First-principles data

r²SCAN+rVV10 with HSE06 band edges run on tetragonal NbAs(103) contact to bixbyite Gd2O3(110) (remark: this method failed a lab check: a barrier's change between two metals on one substrate; 4f levels left out) finished: electron barrier = 1.98 eV, hole barrier = 3.41 eV
r²SCAN+rVV10 with HSE06 band edges run on Pm-3m NdHg(110) on F-43m AlSb(110) (remark: this method failed a lab check: a barrier's change between two metals on one substrate; 4f levels left out) finished: electron barrier = 0.734 eV, hole barrier = 0.821 eV
r²SCAN+rVV10 with HSE06 band edges run on Fm-3m TaN(100) on I-42d AgInTe2(001) (remark: this method failed a lab check: a barrier's change between two metals on one substrate) finished: electron barrier = 0.744 eV, hole barrier = 0.0533 eV
r²SCAN+rVV10 with HSE06 band edges run on face-centered cubic Pt(111) contact to wurtzite-derived Zn2PN3(100) (remark: this method failed a lab check: a barrier's change between two metals on one substrate) finished: electron barrier = 2.33 eV, hole barrier = 1.88 eV